First-principles data

Compound; Space group; System; Method; Remark; Result
surface obtained from bare rutile TiO2(110) by removing 5.2 O per nm² and incorporating 2 Br for every O lost; -; in-plane supercell area: 1.15 nm2; r2SCAN+rVV10; "a rebuilt layer, which a real surface needn't reach; from a provisional projection; sensitive to the slab's thickness"; "average ICOHP of the intact Ti–O back bonds before surface modification (lifted surface Ti bonded to 4 added Br) -4.78 eV; mean post-modification ICOHP of the unbroken back bonds to oxygen for a lifted surface titanium atom bonded to 4 of the added bromine atoms -4.64 eV"
monoclinic (P21/c) HfO2 with Ag on 6.25% of the cation sites and compensating vacancies on 4.69% of the O sites; -; stress-free, one quasi-random Hf30Ag2O61 cell; r2SCAN+rVV10; -; "effective coordination of Ag atoms 3.5; mean bond length around Ag 2.260 angstrom; effective coordination of Hf atoms 6.5; mean bond length around Hf 2.116 angstrom; effective coordination of O atoms 3.3; mean bond length around O 2.119 angstrom"
reaction [CH3][N]1[SiH]2[N]([CH3])[C]12[CH3]* → cyclo[C(CH3)N(CH3)SiHN(CH3)]* on Ni(111); -; -; r2SCAN+rVV10//rev-vdW-DF2; not checked against measurements; reaction energy E_rxn, non-interacting separate adsorbates 0.62 eV
N2* → 2 N* on Si/Ti-terminated Ti5Si3(0001); -; -; harmonic transition-state theory on rev-vdW-DF2; "this method missed its lab check on barriers; the program warned about an electronic state"; "decadic logarithm of the forward rate coefficient in s⁻¹ at 200 °C 5.9; decadic logarithm of the forward rate coefficient in s⁻¹ at 300 °C 7.2; decadic logarithm of the forward rate coefficient in s⁻¹ at 400 °C 8.1; log10 of the probability of reaction per surface impingement from the gas at 300 °C 0.0"
SiO2(101) (α-cristobalite, 4.9 single silanols/nm²); -; "band of the O-H stretch of weakly hydrogen-bonded OH bonded to Si (the higher in wavenumber of 2 such; 3 modes per cell) at the reacting site before the step O-H* + SiMe3Cl → O-SiMe2Cl* + CH4, slab model with a cell area of 1.6 nm²"; PBEsol; such values missed their lab check in r2SCAN+rVV10; intensity-weighted band center in the harmonic approximation 3588 cm^-1
In-N hydrolysis step in acidic wet etching of InN (modeled by the In(OH)2(H2O)-NH2 cluster) with aqueous H3O⁺; -; with 3 extra water molecules treated explicitly, 1 mol L⁻¹ etchant, via hydrolysis; LC-ωPBE-D3(BJ)/SMD//B3LYP-D4; "this method missed its lab check; the change with temperature is unreliable; the metal has fewer neighbors than in many solids, so may react far more easily than its film; the metal may hold too few waters; ωB97M-V's barriers on metals are below measured ones"; "decadic logarithm of the Eyring–Polanyi rate per bond in s⁻¹ at 80 °C with etchant at 1 mol dm⁻³ 4.2; decadic logarithm of the Eyring–Polanyi rate per bond in s⁻¹ at 160 °C with etchant at 1 mol dm⁻³ 5.8"
bare β-Ga2O3(010); -; C atom (bonded to H and 2 C, and to Ga of the surface) of intact adsorbed acetylacetone (enol), coverage 0.73 per nm²; r2SCAN ΔSCF on r2SCAN+rVV10 geometries; "not checked against measurements; the surface is metastable, as it has a lower form; at best metastable, as a reacted form is lower; a bond of the surface opens"; "BE(C 1s) − BE(C 1s of C bonded to H and 2 C in Hacac gas) -0.18 eV; initial-state part of the C 1s shift (relative to C bonded to H and 2 C in gaseous Hacac) 1.27 eV; final-state (screening) part of the C 1s shift (relative to C bonded to H and 2 C in gaseous Hacac) -1.45 eV"
O interstitial at the metastable configuration of the coincidence-lattice interface between Al-terminated θ-CuAl2(001) and N-terminated WC-type TaN(0001); -; interfacial solute density of one atom per 1.08 nm², 3:15 surface cells in coincidence at 15°, TaN side strained by 0.1% and -3.7%; r2SCAN; "this method missed its lab check; an idealized interface, with no sites tried inside the TaN; the clean interface may be only metastable; a lower structure may exist; the fracture surfaces are metastable; the host has moments that may be an artifact; the conductor would break within itself first"; "Rice-Wang ΔW_sep per solute, solute retained on the cleaved CuAl2 surface (< 0 embrittling) 0.24 eV; ΔW_sep/A, solute on the CuAl2 fracture surface 0.04 J m⁻²"
a-In–Ga–Zn–O with cation ratio In:Ga:Zn = 1:1:2; -; metal atom (of those within 4 Å) whose 1s level changes most at an O vacancy (charge +2); HSE06 on r2SCAN geometries; "such values missed their lab check; a learned potential made the glass; some sites aren't minima in HSE06; most sites include a lasting rearrangement of the glass"; "mean abs(C_Q) of ⁷¹Ga for 6 sites with Ga as that atom 37.2 MHz; smallest magnitude of the ⁷¹Ga quadrupole coupling constant C_Q over 6 sites where the metal is Ga 25.5 MHz; upper end of the range of unsigned ⁷¹Ga quadrupole couplings C_Q at 6 such gallium sites 64.2 MHz; standard deviation (1σ) of the magnitude of the ⁷¹Ga quadrupolar coupling constant C_Q over 6 sites where that atom is Ga 14.3 MHz"
wet-etch step in which HF in water breaks the Sc-O bond of the Sc2O3 cluster model ScCl2(H2O)-OSc(OH)2(H2O); -; 3 additional explicit water molecules, 1 M etchant, pathway in which the metal first binds the incoming group; r2SCAN-D4/SMD//B3LYP-D4; "this method missed its lab check; the metal has fewer neighbors than in many solids, so may react far more easily than its film; the metal may hold too few waters; ωB97M-V's barriers on metals are below measured ones; forms with a further bridge, which can be much lower, were left out"; "Gibbs free energy barrier at 25 °C (largest rise from the reactants or any preceding minimum) 48.3 kJ/mol; decadic logarithm of the Eyring–Polanyi rate per bond in s⁻¹ at 25 °C with etchant at 1 mol dm⁻³ 4.3"
sublimation 1/2 Zr2(C12H22N2Si2)2(NMe2)4(s) → ZrC16H34N4Si2(g); -; molecular solid, space group: C2/c, formula units per primitive cell: 2; r2SCAN-D4//rev-vdW-DF2; the same calculation in rev-vdW-DF2 missed its lab check on differences between like compounds; "sublimation energy at 0 K without ZPE 161.2 kJ/mol; heat of sublimation at 298 K (approximated as static energy − 2RT) 156.2 kJ/mol"
a-SrTiO3; -; reaction Ti-O + H2 → Ti-H + H-O of one molecule with one Ti-O bond, one site chosen for a low-lying TS, bond length 1.98 Å, attacked Ti neighbors: 5 O, leaving O neighbors: 3 Ti + 1 Sr, angles to the bond: 96°, 107°, 156°; PBE0-D3(BJ) on r2SCAN+rVV10 geometries; "barely checked against measurements; a learned potential made the glass; other bonds change too; probably about 0.2 eV too low, to judge by coupled cluster on molecules; the search is unsure in glasses with a metal; reducing the cations instead may be far more favourable; the attacked bond doesn't fully break"; transition-state energy relative to the gas-phase molecule and pristine glass 0.62 eV
the aqueous cleavage of the Si-O bond of Si(OSiH3)2(OH)-OH (a cluster model of SiO2) by two HF; -; 3 further explicit waters, etchant at 1 mol/L, its parts already together, associative path; LC-ωPBE-D3(BJ)/SMD//B3LYP-D4; "this method missed its lab check; in ωB97M-V/SMD it lies below a neighboring minimum, so is no barrier from that side"; ΔG of TS2 vs. separated reactants (H transfer, 25 °C) 50.1 kJ/mol
Pb2ZrTiO6; R3m; Pt on Pb's site, on the 3a site with 9 O neighbours at a mean 2.77 Å; r2SCAN with HSE06 band edges; "spin-orbit coupling matters here, and is left out; less sure for a partly filled d or f shell; a charge may not be stable; the host's gap is unsure"; "E(4+/3+) - E_VBM 0.35 eV; E_CBM - E(4+/3+) 3.53 eV; E(3+/2+) - E_VBM 0.51 eV; E_CBM - E(3+/2+) 3.37 eV"
a-InGaO (In:Ga = 2:1); -; O atom (bonded to 3 In and 1 Ga at 1.92 to 2.43 Å), pristine, quenched model 4; r2SCAN with semicore states; "such values missed their lab check; a learned potential made the glass"; ¹⁷O quadrupole coupling constant (C_Q) 2.08 MHz
2H-molybdenum disulphide; P6_3/mmc, no. 194; Re substitutional on Mo, total magnetic moment 0 μB for q = +1 and 1 μB for q = 0; DD-r2SCAN; probably too deep; "E(+/0) - E_VBM 0.97 eV; E_CBM - E(+/0) 0.40 eV"
hydroxylated α-Al2O3(0001) surface bearing 15.3 bridging OH per nm²; -; "reaction O-H* + (O)2Ta(NMe2)3* → (O)3Ta(NMe2)2* + HNMe2 (later ligand exchange; following O-H* + Ta(NMe2)5 → O-Ta(NMe2)4* + HNMe2 and then O-H* + O-Ta(NMe2)4* → (O)2Ta(NMe2)3* + HNMe2; the grafted Ta is bonded to two O and one OH of the surface), computational cell spanning 1.37 nm^2"; HSE06-D3(BJ)//r2SCAN+rVV10; not checked against measurements; "ΔE_rxn (to separated products) 1.94 eV; reaction energy at the most stable site found, to the separated products -0.22 eV; surface reaction energy before desorption of the gaseous product 0.43 eV; volatile by-product desorption energy 1.52 eV"
single Ir adatom on monolayer h-BN; -; -; transition-state theory on HSE06//r2SCAN+rVV10 with r2SCAN+rVV10's prefactor; "the same calculation in r2SCAN+rVV10 missed its lab check on barriers; functionals disagree on its spin; only a scale, as the barrier is under 3 kT"; "hopping rate per path in the easiest direction at 100 °C 2.2e+11 s⁻¹; hopping rate per path in the easiest direction at 250 °C 4.6e+11 s⁻¹; hopping rate per path in the easiest direction at 400 °C 6.9e+11 s⁻¹"
short-circuited capacitor of tetragonal P4mm PbZr0.5Ti0.5O3(001) with Ni-terminated NiAl(001) electrodes; -; 16 cation planes thick, ending in (Zr,Ti)O2 below and PbO above, ordered alloy, CsCl-type NiAl strained to fit the film, abrupt single-domain model, polarized toward the top interface, planes counted from the interface that the polarization points away from; r2SCAN+rVV10; not checked against measurements; "DOS(E_F) of cation plane 1 0.028 per eV per cation; DOS(E_F) of cation plane 2 0.0040 per eV per cation; DOS(E_F) of cation plane 3 0.0011 per eV per cation; DOS(E_F) of cation plane 4 0.00019 per eV per cation; DOS(E_F) of cation plane 5 4e-05 per eV per cation; DOS(E_F) of cation plane 6 1.3e-05 per eV per cation"
hafnium silicate; I4_1/amd, no. 141; complex formed by a B substitutional on Si and a F substitutional on O, lowest-energy configuration for each charge state; HSEsol; "the pair may not be bound; not checked against measurements"; "E(0/2-) - E_VBM 6.54 eV; shift per unit pressure of the (0/-2) defect level measured from the valence band edge, E_T − E_V 13 meV/GPa; pressure coefficient of the depth of the (0/-2) charge transition level below the conduction band edge 9 meV/GPa"
clean, distorted cubic TaN(100) surface; -; "C atom (bonded to H and 2 C, and to Ta of the surface; C-C 1.38 to 1.46 Å, C-surface Ta 2.74 Å; one of 2 alike) of intact adsorbed CoCp2, adsorption density 0.65 nm⁻²"; r2SCAN ΔSCF on r2SCAN+rVV10 geometries; "not checked against measurements; the thin slab distorts; the surface is metastable, as it has a lower form; partly dissociated, with a bond stretched by over 18%; the slab is probably too thin, so it may be 0.4 eV off"; "work-function-corrected C 1s binding energy shift vs. C with 4 bonded H neighbours in CH4 vapour (Φ of the adsorbate-free surface added) -3.06 eV; initial-state C 1s binding energy shift (vs. C bound to 4 H in gaseous CH4, work function of the adsorbate-free surface added) 0.98 eV; final-state (FS) term of the C 1s CLS (ref. C bound to 4 H in CH4 gas, adsorbate-free surface WF added) -4.04 eV"
4H-SiC; P63mc; W on Si's site, 4H polytype, quasi-cubic (k) Si site, charge +1, 1 unpaired electron, no free-carrier scattering, 1e20 defects/cm³, averaged over directions; PBEsol (partly with r2SCAN force constants) + T-matrix and Boltzmann transport; "the same calculation in r2SCAN missed its lab check on dopants that give free carriers; leaves out scattering by the defect's spin or reorientation; rough, as its electronic state depends on the k-points; the force constants are rough; sensitive to a small gap between the defect's levels"; LTC at room temperature with the defect modelled solely by its mass difference ΔM 135 W m-1 K-1
gallium vacancy near the interface of SiO2 with the two polar faces of GaN; -; 3.3 Å deep in GaN from interface 1, the Ga-polar (0001) face of GaN in contact with SiO2, 4-fold N coordinated; HSE06; one site in one model; "net spin magnetic moment in charge state -3 0.00 Bohr magnetons; minimum N–N distance across the vacancy (q = -3) 3.45 angstrom"
a-In–Ga–Zn–O with cation ratio In:Ga:Zn = 1:1:4; -; "O atom (of a hydroxyl; neighbours Zn at 2.03 Å (which has 4 O), Zn at 2.04 Å (4 O), Zn at 2.14 Å (4 O); H at 0.985 Å; 0.98 Å from the defect) at interstitial H (charge -1; as a hydroxyl; nearest metals Zn at 2.5 Å, Zn at 2.5 Å, Zn at 2.5 Å, Zn at 2.8 Å and Ga at 3.2 Å)"; HSE06 ΔSCF on r2SCAN geometries; "a learned potential made the glass; it may ionize in a larger cell; metals trap two of the electrons, and in HSE06 such forms are almost never as stable as charge +1; without the cell's charged background, about 0.2 eV higher per unit of positive charge"; O 1s core-level shift (CLS) from the mean O binding energy in the pristine film 1.64 eV
Si(100)-(2×1) slab fully H-capped at the dimers, one H per dimer atom; -; "etch step (*Si)SiCl3 + Cl(g) → *Si• + SiCl4(g) (Cl• breaking the last Si-Si back bond; once the site has reacted with 2 HCl), in-plane supercell area: 1.18 nm2"; transition-state theory on RPBE//r2SCAN+rVV10; "r2SCAN+rVV10 missed its lab check on barriers; a barrierless path may exist; semilocal DFT tends to lower or remove radicals' barriers; the path was followed in a higher electronic state"; "log10 of the first-order rate constant in s⁻¹ for reaction of the adsorbed reactant at 25 °C 6.2; log10 of the first-order rate constant in s⁻¹ for reaction of the adsorbed reactant at 250 °C 8.8"
gas-phase reaction Hf(CH3O)3Cp + Si(NH2)4 → Hf(CH3O)2(NH2)Cp + Si(NH2)3(OCH3); -; "second reactant: a molecular model of an amino group; surface modeled: silicon nitride"; ωB97X-D3(BJ); -; ΔS_r(T = 298 K, P = 1 bar) 24.6 J/(mol K)
W(P) Σ3 (112)/[1-10] symmetric tilt grain boundary, bcc W host with P at the boundary; -; optimal segregation site, A = 0.74 nm² per solute atom; r2SCAN; -; "shortest P-W distance from the solute 2.59 angstrom; q_Bader of the P solute -0.98 e; Voronoi volume V_V of solute P 15.7 Å^3"
the reaction Ir(hfac)(CO)2* → Ir(CF3C(O)CC(CF3)O)(CO)2* + H* on Ir(111) precovered with 7.4 Si per nm²; -; 1.61 nm² cell, hfac: hexafluoroacetylacetonate; optB88-vdW//rev-vdW-DF2; "the same calculation in rev-vdW-DF2 missed its lab check on clean surfaces' barriers; the surface itself rearranges"; "intrinsic activation energy of the surface step, from the adsorbed reactant 2.04 eV; TS energy vs. gas-phase reactant -1.44 eV; change in apparent activation energy relative to the clean surface, both measured from the gas phase 0.22 eV"
HCOOH* → COOH* + H* on Cp-precovered Ru(0001) (1.3 Cp/nm²); -; periodic surface cell of 1.59 square nanometres; harmonic transition-state theory on optB88-vdW//rev-vdW-DF2; the same calculation in rev-vdW-DF2 missed its lab check on clean surfaces' barriers; "decadic logarithm of the forward rate coefficient in s⁻¹ at 200 °C 9.5; decadic logarithm of the forward rate coefficient in s⁻¹ at 300 °C 10.0; decadic logarithm of the forward rate coefficient in s⁻¹ at 400 °C 10.4; base-10 logarithm of the per-site reverse rate constant in s⁻¹ at 300 °C and unit coverages 3.3"
ditantalum nitride; P-31m, no. 162; Be substitutional on Ta, chemical potentials bounded by the elemental phases or spontaneous vacancy formation, competing compounds not considered; r2SCAN; not checked against measurements; "heat of solution of bulk beryllium at the Ta-rich limit 2.30 eV; heat of solution of bulk beryllium at the N-rich limit 0.75 eV"
AlOs; Pm-3m, no. 221; vacancy-mediated migration of Ag, substitutional on the Os site, paired with V_Os; r2SCAN; not checked against measurements; solute–vacancy binding energy (positive = attractive) 0.29 eV
m-zirconium dioxide; -; Fe interstitial, q = +3, S = 3/2, without phonon–carrier scattering, orientational average; r2SCAN + T-matrix and Boltzmann transport; "this method missed its lab check on dopants that give free carriers; the defect's scattering is probably a little low; leaves out scattering by the defect's spin or reorientation; the host's anharmonic force constants fit less well than usual"; "lattice thermal conductivity (LTC) with 1 × 10^17 defects/cm^3 at room temperature 10.8 W m-1 K-1; κ_L at room temperature with 1 × 10¹⁸ defects/cm³ 10.7 W m-1 K-1; k_L (300 K, defect conc. 1e19 cm⁻³) 10.5 W m-1 K-1; κ_L at room temperature with 1 × 10²⁰ defects/cm³ 8.72 W m-1 K-1; 300 K lattice thermal conductivity at a defect density of 1E21 cm-3 4.67 W m-1 K-1"